Formula & Space group & Functional & Remark & Complexity factor of the electrons in HSE06 & Electron mass in HSE06, in the lightest direction [mₑ] & Electron mass in HSE06, in the heaviest direction [mₑ] & Least vertical distance from the electrons' band to the next, near its edge, in HSE06 [eV] & Assured complexity factor of the electrons in HSE06 & Assured density-of-states mass of the electrons in HSE06 [mₑ] \\
\hline
chalcopyrite CdSiAs2 & I-42d & HSE06 & - & 0.9 & 0.09 & 0.10 & 0.14 & 0.9 & 0.09 \\
rhombohedral Ga2BaAs2O7 & R32, rhombohedral & HSE06 & - & 4.5 & 1.34 & 8.11 & 0.68 & 4.5 & 5.07 \\
orthorhombic SnInCuS4 & Imma, orthorhombic & HSE06 & - & 2 & 0.40 & 0.54 & 0.00 & 2 & 0.71 \\
hexagonal GdHI2 & P6_3/mmc, hexagonal & HSE06 & without spin-orbit coupling & 7.2 & 0.50 & 1.65 & 0.00 & 4.6 & 2.50 \\
chalcopyrite magnesium germanium diarsenide & - & HSE06 & - & 0.9 & 0.11 & 0.12 & 0.22 & 0.9 & 0.11 \\
tetragonal SnMg2GeP4 & I-4, tetragonal & HSE06 & - & 1.7 & 0.41 & 0.49 & 0.10 & 1.1 & 0.42 \\
orthorhombic In5P3S3 & Pmm2, orthorhombic & HSE06 & - & 0.9 & 0.15 & 0.18 & 1.1 & 0.9 & 0.16 \\
trigonal GaCaGeH & P3m1, trigonal & HSE06 & - & 9.6 & 0.20 & 0.85 & 0.85 & 9.6 & 1.23 \\
In2Sn3S7 & P21/m & HSE06 & - & 3.6 & 0.46 & 1.10 & 0.00 & 1.9 & 0.80 \\